First-principles data

WCrSb2 (P-6m2, No. 187) by MACE-MPA-0 (machine-learned potential) (remark: not the ground state; doubtful: it relaxed to a cell whose proportions differ from the given one's by over 8%) -> c44 94.82 GPa, polycrystalline Poisson's ratio ν (Hill average) 0.229, polycrystalline longitudinal sound velocity 3.769 km s⁻¹, transverse sound velocity vt of the polycrystalline aggregate 2.234 km s⁻¹, Debye temperature (elastic) 271.9 K
ScTaO4 (P21, No. 4) by GW (G₀W₀@PBE) -> calculated band-gap energy 4.57 eV